Simulation summary

When FeGaY (P4/nmm) (+2% equibiaxial strain in (110)) is calculated with DFT-r2SCAN, the cell volume per atom is 19 A^3/atom.

We ran DFT-HSE06 on LiVPtCd (F-43m) and found that its calculated Eg^dir is 0.780 eV, its Voigt–Reuss–Hill shear modulus is 42.93 GPa, its Young's modulus E in the Hill approximation is 116.7 GPa, its C11 is 177.4 GPa, its C12 is 119.0 GPa and its C44 is 55.59 GPa.

When CrRaS2 (P4/nmm) (spin-polarized, FM) is calculated with HSE03, the total magnetic moment per atom is 1.0 μB/atom.

We ran SevenNet-l3i5 (machine-learned potential) on Ag3AlCu3 (R3m) and found that its C44 is 27.63 GPa, its isotropic Poisson ratio (VRH) is 0.370, its longitudinal acoustic velocity (polycrystalline average) is 4.072 km s⁻¹, its polycrystalline shear wave velocity is 1.852 km s⁻¹ and its Debye temperature (elastic) is 251.4 K.

We ran DFT-PBEsol on AlSnTi4 (P-6m2) and found that its cell volume per atom is 17 A^3/atom.

We ran M08-HX on N3NbSr2 (C2/c) (-1% equibiaxial strain in (001)) (remark: doubtful: the step to a band edge, which was taken from another method's bands, may not hold here) and found that its calculated E_gap is 5.6 eV.

We ran TPSS on D019 SnTi3 (P6_3/mmc) (+1.5% [0001] uniaxial strain) (remark: doubtful: the average over energy may be far from the value at the Fermi level itself, and can even change the other way) and found that its D(E) averaged from about 0.2 eV below to about 0.2 eV above EF is 1.127 states/eV per atom.

When MnSb2Tb (P4/nmm) (+1.2% equibiaxial strain in (001)) is calculated with DFT-HSE06, the D(E) averaged from about 0.2 eV below to about 0.2 eV above EF is 0.359 states/eV per atom, the near-EF spin polarization is 27.99 % and the largest local spin magnetic moment μ_spin is 6.160 Bohr magnetons.

When LuSe2 (Pmmn) (-1.5% [100] uniaxial strain) is calculated with PET-OMat-S (machine-learned potential), the E(ε) − E(0) is -10.01 meV atom⁻¹ and the tension-positive uniaxial stress is -1.183 GPa.

We ran DFT-HSE06 on Cr2FeO6Sc (R3) (remark: not the ground state) and found that its largest local spin magnetic moment μ_spin is 4.232 Bohr magnetons.

In experiments on Ca3N2 (α, anti-bixbyite, Ia-3), the band gap is 1.55 eV. When Ca3N2 (tricalcium dinitride) (P6_3/mmc) is calculated with PBEsol+D3(BJ), the calculated Eg^dir is 1.546 eV.

We ran HSE06+BSE on Ba2C6MgN6O6 (R-3) and found that its Eb (lowest direct exciton) is 1.751 eV, its EX (lowest bright state) is 4.179 eV and its real part of the complex refractive index at 589 nm with excitonic effects is 1.929.